Computed values

r²SCAN run on Ag₂Au₃Zn₈ (C2/m) finished: partial DOS of Ag 4d states at E_F per eV and Ag atom = 0.035, partial DOS of Au 5d states at E_F per eV and Au atom = 0.049, partial DOS of Zn 3d states at E_F per eV and Zn atom = 0.004
r²SCAN run on Hf4NiGa (I422) finished: per-atom electron population of the occupied Hf(5d) states = 3.0, DOS-weighted average of E − E_F over occupied Hf 5d states = -1.59 eV, per-atom electron population of the occupied Ni(3d) states = 8.8, DOS-weighted average of E − E_F over occupied Ni 3d states = -2.30 eV, per-atom electron population of the occupied Ga(4s) states = 1.1, DOS-weighted average of E − E_F over occupied Ga 4s states = -7.11 eV
r²SCAN run on KBa₂Ta₃O₁₀ (P4/mmm) finished: volume = 15.3 Å^3/atom
r²SCAN run on CaY₂Ag₃ (P4/mmm) finished: shear modulus G = 25.7 GPa, Young's modulus E = 67.1 GPa, transverse contraction ratio = 0.31, calculated density = 6.18 g/cm³, bulk modulus = 57.9 GPa, universal elastic anisotropy index = 0.10
r²SCAN run on ZrSi (Pnma) finished: mean interband ε″ (800–2500 nm) = 40
r²SCAN run on Ra4AcIr3O12 (C2/m) finished: separation of the two highest valence bands in the VBM spin channel = 0.10 eV
r²SCAN run on SrC₂O₄·H₂O (P1̄) finished: electron DOS effective mass = 4.9 m_0, conduction band effective density of states N_c at 300 K = 2.7e+20 cm^-3, gap to the next-higher conduction band = 0.26 eV, hole effective mass m_h* = 6.2 m_0, valence band DOS mass = 8.2 m_0, N_V (300 K) = 5.9e+20 cm^-3
HSE run on Rb3Ba2UO6 (C2/m) finished: magnitude of the largest U magnetic moment within atomic spheres = 0.90 Bohr magnetons
r²SCAN run on CuHfTiS₄ (Imma) finished: magnetic moment = 0.01 μB/atom
r²SCAN run on ScAu2Zn2 (I4/mmm) finished: distance between nearest zinc atoms = 2.61 Å, shortest Au–Zn distance = 2.65 Å, shortest Sc–Au distance = 2.94 Å
r²SCAN+U run on BaCrSbO₆ (P312) finished: magnitude of C_Q(Cr) = 44.7 MHz, max. NQR freq. (Cr) = 22.3 MHz, principal EFG component V_zz at the Sb site = 1.77 ×10²¹ V/m², quadrupole asymmetry parameter for antimony = 0.05, magnitude of C_Q(Sb) = 23.2 MHz, max. NQR freq. (Sb) = 6.96 MHz
r²SCAN+rVV10 run on K2BaCeS4 (Imma) finished: convex hull distance ΔE_hull = 33 meV/atom, cohesive energy E_c = 4.55 eV/atom, calculated density = 3.43 g/cm³
r²SCAN run on hexagonal Eu(OH)₃ finished: convex hull distance ΔE_hull = 0.0 meV/atom, cohesive energy E_c = 4.36 eV/atom, calculated density = 5.28 g/cm³; vs experiment: density = 5.37 g/cm³
r²SCAN+rVV10 run on K2LiHgCl5 (Cmc21) finished: volume = 25.3 Å^3/atom
r²SCAN+rVV10 run on BaAgScTe₃ (Cmcm) finished: m_e*[100] = 0.36 m_0, electron effective mass along the b axis = 1.4 m_0, c-axis electron effective mass = 1.5 m_0
r²SCAN run on VCrMn₂ (P4/mmm) finished: volume = 13.8 Å^3/atom
r²SCAN run on Sc2Ni3P4 (P-4m2) finished: Bader volume averaged over Sc sites = 10.6 Å³, Bader volume averaged over Ni sites = 11.5 Å³, Bader volume averaged over P sites = 17.3 Å³
r²SCAN run on Mg₂SnGeN₄ (Pmn2₁) finished: principal EFG component V_zz at the Ge site = 0.98 ×10²¹ V/m², quadrupole asymmetry parameter for germanium = 0.95, magnitude of C_Q(Ge) = 4.66 MHz, max. NQR freq. (Ge) = 0.716 MHz
r²SCAN run on NaCO₂Cl (C2/m) finished: per-atom electron population of the occupied C(2p) states = 1.7, occupied C 2p band center relative to the valence band maximum = -6.65 eV, per-atom electron population of the occupied O(2p) states = 4.5, occupied O 2p band center relative to the valence band maximum = -5.21 eV, per-atom electron population of the occupied Cl(3p) states = 5.8, occupied Cl 3p band center relative to the valence band maximum = -0.48 eV
r²SCAN run on Sr₂AuZn (P2₁/m) finished: elastic constant C11 = 45.2 GPa, elastic constant C12 = 26.1 GPa, elastic constant C13 = 23.0 GPa, elastic constant C22 = 58.6 GPa, elastic constant C23 = 25.9 GPa, elastic constant C33 = 48.1 GPa
r²SCAN+SOC run on RbInAs (C2/m) finished: valence-band spin splitting = 0.00 meV, linear-in-k valence-band spin-splitting parameter = 0.00 eV Å, conduction band spin-splitting energy = 0.00 meV, spin-splitting coefficient α_CB = 0.00 eV Å
r²SCAN run on Ca₂FeIr₃Ga₄ (P4̄m2) finished: free-carrier plasma frequency = 3.75 eV, rms Fermi velocity ⟨v_F²⟩^(1/2) = 4.97 ×10⁵ m/s, ρ_0λ product = 18.6 ×10⁻¹⁶ Ω m², lowest plasma frequency ω_p = 2.92 eV, largest principal value of ω_p = 4.10 eV, ρλ product along the best axis = 15.5 ×10⁻¹⁶ Ω m²
r²SCAN+rVV10 run on K2US3 (C2/m) finished: mean net atomic charge of K from Bader analysis = 0.80 e, mean net atomic charge of U from Bader analysis = 2.11 e, mean net atomic charge of S from Bader analysis = -1.24 e
r²SCAN run on Ni₃Pt (P4/mmm) finished: volume-specific absorption cross-section σ_abs/V of a small sphere in H₂O (400–700 nm) = 14 μm²/μm³, volume-specific absorption cross-section σ_abs/V of a small sphere in H₂O (700–1350 nm) = 3.0 μm²/μm³